crystal, system, theory, remark, magnitude of z relative to the sheet midplane [angstrom]
one Ni atom on suspended graphene containing a single C vacancy, at its adsorption site, r2SCAN+rVV10, this method missed its lab check, 1.06